{"compound": "GaLuO₃", "space_group": "#221", "method": "DD-RSH-CAM", "calculated lowest direct band-gap energy E_dir [eV]": 6.416}